According to vdW-DF3-opt1, $\mathrm{V_{Zr}}^{0}$ (site 1 of 2) in Ti1 Zn1 Zr4 [Cmmm] (36-atom cell, from the pure elements) (remark: doubtful: it includes the strain energy of another functional's geometry) has a formation energy of 2.39 eV.
At the r²SCAN level, $\mathrm{V_{C}}^{0}$ (site 3 of 7) in C7 Ta4 Zr3 [P1] (42-atom cell, from the pure elements) shows a formation energy of 0.77 eV.
According to r2SCAN+SOC, $\mathrm{Zr_{Si}}^{0}$ in Pt1 Si2 Zr2 [Immm] (35-atom cell, from the pure elements) (remark: doubtful: it includes the strain energy of another functional's geometry) has a formation energy of 3.50 eV.
According to rVV10, a neutral Se vacancy in Pb4S3Se [Cmmm] (32-atom cell, from the pure elements) (remark: doubtful: it includes the strain energy of another functional's geometry) has a formation energy of 2.07 eV.
At the HSE level, $\mathrm{Se_{Pd}}^{0}$ in K2 Pd1 Se2 [Immm] (35-atom cell, from the pure elements) shows a formation energy of 1.28 eV.
According to GGA-PBEsol, $\mathrm{V_{Mg}}^{0}$ (next to 4 Ag, 8 Mg and 2 Zn) in ordered Mg$_{2.5}$Zn$_{0.5}$Ag [Pbam] (32-atom cell, from the pure elements) has a formation energy of 0.48 eV.
At the GGA-PBEsol level, $\mathrm{W_{Nb}}^{0}$ (site 2 of 4) in Nb4 W3 [P1] (35-atom cell, W-rich) (remark: doubtful: it relaxed to a cell whose proportions differ from the given one's by over 8%) shows a formation energy of -0.16 eV.
At the DFT-LDA level, $\mathrm{V_{Sn}}^{0}$ (site 1 of 3) in ordered Sn$_{0.6}$Ge$_{0.4}$ [I-4m2] (30-atom cell, Sn-rich) (remark: doubtful: it includes the strain energy of another functional's geometry) shows a formation energy of 2.60 eV.